Computed values

Calculations on the band of the less bonded S-H stretch of hydrogen-bonded SH2 bonded to Zn (one mode per cell) at the reacting site before the step S-H* + HfCl4 → S-HfCl3* + HCl on H2S/zb-ZnS(110) (one molecule per top-layer Zn, 1/3 dissociated into SH and H) (1.2 nm² cell) with rev-vdW-DF2 (remark: not checked against measurements) yield an IIR per cell (E ⊥ surface) of 0.7 km/mol.
Calculations on a short-circuited Ru(0001)/Hf0.5Zr0.5O2(111)/Ru(0001) capacitor with a polar Pca2_1 film (6 cation planes thick, ordered alloy, hcp Ru strained to fit the film, abrupt single-domain model, polarization counted from cubic fluorite, with W in place of the metal of the electrode's first plane at its top interface, at the top electrode) with RPBE on r²SCAN+rVV10 geometries (remark: the same calculation in r2SCAN+rVV10 missed its lab check; includes any change in the interface's bonding) yield a change in electron Schottky barrier height on polarization reversal (P away from minus toward the electrode) of 0.27 eV.
With r²SCAN+rVV10, we obtain for polar orthorhombic (Pca21) Hf0.5Zr0.5O2 with Sr on 3.12% of the cation sites and compensating vacancies on 1.56% of the O sites ((111) film at 0% biaxial strain, one quasi-random Zr16Hf15SrO63 cell, uniform polarization reversal through the tetragonal structure) an average anion displacement during polarization switching, measured against the cations of 0.531 Å and a path-averaged dynamical charge of the anion of -1.96 e.
With TASK on r²SCAN+rVV10 geometries, we obtain for a short-circuited TiN(111)/AlN(0001)/TiN(111) capacitor with a wurtzite film and Ti-terminated electrodes (8 cation planes thick, rock-salt TiN strained to fit the film, abrupt single-domain model, with 1/3 N removed for each outermost cation at its top interface, polarized away from the top interface) (remark: not checked against measurements) a through-thickness electric field in the film (positive along P, negative against it) of 8.1 MV/cm.
Calculations on the oxidative addition reaction Pt(CH3)2(CO) + HI → PtH(CH3)2I(CO) in the gas phase with ωB97M-V//ωB97X-D3(BJ) (remark: this method missed its lab check on transition metals' reaction enthalpies; a species has a lower, rearranged form) yield a ΔH_rxn at 298 K of -78.6 kJ/mol, a Gibbs free energy of the products relative to the reactants at 100 °C and 1 bar of -24.1 kJ/mol, a Gibbs free energy of the products relative to the reactants at 200 °C and 1 bar of -9.3 kJ/mol, a Gibbs free energy of the products relative to the reactants at 300 °C and 1 bar of 5.5 kJ/mol and a Gibbs free energy of the products relative to the reactants at 400 °C and 1 bar of 20.2 kJ/mol.
With r2SCAN, we obtain for an O atom (bonded to 3 In; 3.48 Å from the defect) at an O vacancy holding one H (charge -1; as H on metal; the missing O was bonded to 1 In, 1 Ga and 1 Zn; nearest metals Ga at 1.5 Å, Zn at 1.9 Å, In at 2.0 Å, Zn at 3.4 Å and Zn at 3.7 Å) in amorphous In-Ga-Zn oxide (In:Ga:Zn = 2:1:2) (remark: not checked against measurements; a learned potential made the glass; it may ionize in a larger cell; metals trap two of the electrons, and in HSE06 such forms are almost never as stable as charge +1; without the cell's charged background, about 0.2 eV higher per unit of positive charge; with the core hole its sign may differ) an initial-state O 1s binding energy relative to the average for oxygen in the defect-free film of -0.78 eV and an initial-state ΔBE(O 1s) vs. the same atom without the defect of -0.08 eV.
Calculations on one Cl atom on suspended monolayer h-BN containing a six-atom single-ring pore edged by 6 atoms, each terminated with one H with RPBE-D3(0) on r²SCAN+rVV10 geometries (remark: r2SCAN+rVV10 missed the one such barrier measured; partly strain, at r2SCAN+rVV10's lattice constant) yield a penetration barrier through the sheet from the landing site of 0.73 eV, an E(TS) − E(sheet) − E(free atom) for passage through the sheet of -0.10 eV, a transition-state energy for passing through the sheet, relative to ½ Cl2 of 1.20 eV and an ETS for crossing the sheet vs an adatom on the pristine sheet of 0.52 eV.
Calculations on Tc on the Sn site (Tc_Sn) in rutile tin dioxide (in its lowest form at each charge) with r2SCAN (remark: the supercell may bias an open shell's anisotropy; not checked against measurements) yield a slope of the defect formation energy versus biaxial strain in the (001) plane (tensile positive) for charge state 0 of 40 meV/% and a ∂E_form/∂ε for [100] uniaxial loading with free lateral relaxation, tensile strain positive, charge 0 of 8 meV/%.
With HSE06, we obtain for the S-O pair (S_As–O_As) in ZB gallium arsenide (charge +1, spin 1/2, about Cs symmetry, nucleus: As with 4 Ga at 2.45 to 2.46 Å, 6.23 Å from the atom with the most spin, mean of 2 alike) (remark: this charge is never the stable one) a site spin magnetisation (Voronoi-cell integration) of 0.018 electrons, a l = 0 projected spin population in the atom's PAW sphere of 0.002 electrons and a l = 1 component of the spin population in the atom's PAW sphere of 0.009 electrons.
Calculations on a surface O atom (bonded to 2 Ti, and to Mo of the adsorbate; 0.9 Å below the adsorbate-free surface's top heavy atom) beside intact adsorbed MoF6 on surface-hydroxylated anatase TiO2(001) (4.7 OH_t/nm²) (coverage 0.78 per nm²) with r²SCAN ΔSCF on r²SCAN+rVV10 geometries (remark: its lab check passed, but had no case like this; the real surface's full reconstruction is left out; at best metastable, as a reacted form is lower) yield a BE(O 1s) relative to E_vac of the surface prior to adsorption (single-line experimental calibration) of 536.98 eV, an EB(O 1s) − EB(substrate O 1s) of 1.33 eV, an initial-state contribution to the O 1s core-level shift relative to the substrate peak of 1.01 eV and an O 1s final-state shift vs. the substrate line of 0.32 eV.
Calculations on the reaction Cu(Me-amd)* + H* → Cu* + HMe-amd* on Al/Cu-terminated η2-CuAl(001) (axes b < c < a) (HMe-amd: N,N'-dimethylacetamidine, Me-amd: N,N'-dimethylacetamidinate) with rev-vdW-DF2 (remark: this method puts whole depositions too far uphill) yield a reaction energy at infinite separation of the adsorbed species of 0.13 eV.
Calculations on the pre-reactive complex of the gas-phase protonolysis reaction WO2Cl2 + CH3C(O)OH -> WO2(CH3C(O)O)Cl + HCl (singlet) with PBE0-D3(BJ)//ωB97X-D3(BJ) (remark: not checked against measurements) yield a relative enthalpy ΔH at 298 K (isolated reactants taken as zero) of -67.4 kJ/mol.
Calculations on an In atom (neighbours O at 2.12, 2.13, 2.19, 2.28 and 2.35 Å; H at 1.90 Å; nearest metal In at 3.30 Å; 1.9 Å from the defect) at an O vacancy with one H 2.1 Å away (charge -1; as H on metal; the missing O was bonded to 3 In and 1 Zn; the metals nearest to the vacant site are In at 1.6 Å, In at 1.8 Å, Zn at 2.4 Å, In at 2.8 Å and In at 3.5 Å) in amorphous oxide with a metal composition of In:Ga:Zn = 10:1:1 with r²SCAN ΔSCF (remark: not checked against measurements; a learned potential made the glass; it may ionize in a larger cell; metals trap two of the electrons, and in HSE06 such forms are almost never as stable as charge +1; without the cell's charged background, about 0.2 eV higher per unit of positive charge) yield a XPS chemical shift ΔEb of the In 3d level relative to its mean in the defect-free film of -0.38 eV.
Calculations on Sn on Hf's site next to Ti on Hf's site in monoclinic HfO2 (P21/c) (charge +1, spin 1/2, about C1 symmetry, nucleus: Ti with 7 O at 1.89 to 2.24 Å, part of the defect, 2.06 Å from the atom with the most spin) with HSE06 (remark: not checked against measurements) yield a ⁴⁷Ti quadrupolar coupling constant of 10.2 MHz and an EFG asymmetry (Vxx − Vyy)/Vzz of 0.34.
With r2SCAN, we obtain for V_Ga near the interface of SiO2 with the (1-100) face of GaN (6.2 Å into the GaN from interface 2, at a site bonded to 4 N) (remark: one site in one model; shallow levels aren't counted; the defect moves or rebonds away from this site) a preferred charge state in the p-type limit (Fermi level at the GaN VBM) of 3 e and a q (EF at GaN CBM) of -3 e.
With r²SCAN+rVV10, we obtain for vanadium on Mo's site beside O on Se's site in free-standing monolayer 2H-MoSe2 (remark: such values missed their lab check) a charge-state transition level (+/0) referenced to the VBM of -0.29 eV, a charge-state transition level (+/0) under the CBM of 1.86 eV, an ε(+1/0) vs. vacuum of -5.87 eV, a charge-state transition level (0/-) referenced to the VBM of 0.60 eV, a charge-state transition level (0/-) under the CBM of 0.97 eV and an ε(0/-1) vs. vacuum of -4.98 eV.
Calculations on the aqueous Si(OH)2F-OSi(OH)3 + HF2⁻ reaction (Si–O cleavage, SiO2 cluster model) (no further explicit waters, etchant at 1 mol/L, associative path) with ωB97M-V/SMD//B3LYP-D4 (remark: this method missed its lab check; with so few waters the barrier may be far off) yield a gas-phase electronic contribution to ΔG‡ at 25 °C of 58.8 kJ/mol, a contribution of implicit solvation to the free energy of activation at 25 °C of -10.4 kJ/mol, a zero-point component ΔE_ZPE of the Gibbs activation energy at 25 °C of -9.0 kJ/mol, a thermal enthalpy term in the activation free energy at 25 °C of -0.2 kJ/mol and a contribution of the entropy of activation to ΔG‡ at 25 °C (−TΔS‡) of -1.4 kJ/mol.
With LC-ωPBE-D3(BJ)/SMD//B3LYP-D4 with no outer waters, we obtain for the aqueous conversion of [Y(C6H4O2)(OH)(H2O)5] (dodecahedral, singlet, ligand bound by 2 phenolic O) to [Y(C6H4O2)(OH)(H2O)3] (octahedral, singlet, ligand bound by 2 phenolic O) (balanced by liquid water; ligand, in any protonation state: catecholate) (remark: not checked against measurements) a change in standard Gibbs free energy at 25 °C of -7.9 kJ/mol.
Calculations on V single atom on free-standing 1H-phase MoS2 monolayer with one Re dopant occupying one Mo site with HSE06+rVV10 on r²SCAN+rVV10 geometries (remark: not checked against measurements; assumes that the spin changes freely; a lower state that displaces an atom of the sheet isn't counted) yield a penetration barrier through the sheet from the most stable site of 1.43 eV.
With PBEsol, we obtain for N diffusion along the coincidence interface of Cu(111) with β-Si3N4(0001) (matched at 9:1 surface cells, rotated by 0°, Si3N4 strained by -0.3% and -0.3%) (remark: the same calculation in r2SCAN missed its lab check; an idealized interface) an energy penalty for substitutional occupancy by N relative to its most stable state there of 0.58 eV and an energy difference between interstitial N and the most stable state of N there of 0.00 eV.
Calculations on Ni(cyclo[CCHCHCHCH])(CH2CHCH2) adsorbed on Ni/Si-terminated NiSi(010) (axes b < a < c) with rev-vdW-DF2 (remark: this method missed its lab check; an adsorbate's ring lies on the surface, and has nearly left its metal) yield a formation energy relative to Ni(s), CH4(g) and H2(g) of 6.94 eV.
Calculations on the gas-phase dissociative electron attachment e⁻ + Sc(OEt)3 → Sc(OEt)2⁻ + OEt with PBE0-D3(BJ)//ωB97X-D3(BJ) (remark: not checked against measurements; a structure keeps a stray imaginary mode) yield a 0 K thermochemical limit for the reaction of 4.07 eV.
Calculations on the reaction Si-O + HBr → Si-Br + H-O of one molecule with one Si-O bond in amorphous Si4O5N2 (at one 1.66 Å bond picked as typical, with the attacked Si bonded to 3 O and 1 N, and the leaving O to 2 Si at an angle of 93° to the bond) with r²SCAN+rVV10 (remark: this method missed its lab check on reaction energies; a learned potential made the glass; the attacked bond doesn't fully break) yield an E(product) − E(empty glass) − E(free molecule) of 1.24 eV.
With HSE06 on r²SCAN geometries, we obtain for an O atom (bonded to 2 In and 2 Zn at 1.95 to 2.14 Å) in amorphous In-Zn mixed oxide with a molar In-to-Zn ratio of 1:1 (defect-free, quenched sample 6) (remark: such values missed their lab check; a learned potential made the glass) an oxygen-17 quadrupolar coupling C_Q of 1.66 MHz.
With ωB97M-V//ωB97X-D3(BJ), we obtain for the gas-phase ligand exchange Rh(acac)(cod) + SiH(CH3)3 → RhH(cod) + Si(CH3)3(OC(CH3)(CHC(CH3)(O))) (acac: acetylacetonate, cod: 1,5-cyclooctadiene) (remark: not checked against measurements; the saddle lies below the separated products) a Δ‡H at 298 K (singlet PES, referenced to separated reactants) of 89.5 kJ/mol.
Calculations on germanium and titanium co-doped Hf0.5Zr0.5O2, antipolar orthorhombic phase (Pbca), at 3.12% and 3.12% of cation sites, respectively (stress-free, one quasi-random Hf15Zr15GeTiO64 cell) with PBEsol (remark: not checked against measurements) yield a pseudocubic short-axis length of 4.993 Å, an intermediate edge length of the pseudocubic cell of 5.045 Å and a max(apc, bpc, cpc) of 5.210 Å.
With HSE06, we obtain for Cr-substituted wurtzite GaN (25% cation-site substitution) (stress-free, one quasi-random Ga36Cr12N48 cell) (remark: not checked against measurements; an electronic state is unsure) a kt² of 4.0 %.
With r2SCAN, we obtain for the F-43m BP host with tin incorporated at 1.56% of the boron lattice positions (6.7×10²⁰ cm⁻³) (periodic array of neutral dopants, at the undoped r2SCAN lattice) (remark: the same calculation in HSE06 missed its lab check) a Δm*_opt/m*_opt due to SOC (rigid-band undoped host, same electron count) of 0.0 %.
With optB86b-vdW on r²SCAN geometries, we obtain for Sc on Si's site in Ti3SiC2 (P63/mmc) (remark: not checked against measurements) a solution energy of Sc relative to bulk Sc and bulk Si of 1.47 eV.
Calculations on a Mo interstitial (Mo_i) in 4H-silicon carbide (P63mc) (4H polytype, charge +1, spin 1/2, about C3v symmetry, nucleus: Mo with 6 Si at 2.19 to 2.57 Å and 6 C at 2.19 to 2.31 Å, part of the defect and with the most spin) with PBEsol on HSE06 geometries yield a site spin magnetisation (Voronoi-cell integration) of 0.508 electrons.
With PBEsol on HSE06 geometries, we obtain for interstitial Au in wurtzite GaN (P63mc) (charge 0, spin 1/2, about C1 symmetry) an integrated spin density summed over all Au sites of 0.01 electrons, an integrated spin density summed over all Ga sites of 0.49 electrons and an integrated spin density summed over all N sites of 0.50 electrons.
With r2SCAN, we obtain for Re migration by the interstitial mechanism in WSi2 (I4/mmm) a Re magnetic moment in the lowest-energy configuration of 0 μ_B, a relaxation volume in the lowest-energy state of 27.5 Å3, a shortest Re-Si distance in the lowest-energy state of 2.30 Å and a shortest Re-W distance in the lowest-energy state of 2.53 Å.